Q: What does PBE give for Ta at the Mo position (TaMo) in MoP2 in P63/mmc (1 in 8)?
A: The substitution energy E_sub is 0.04 eV.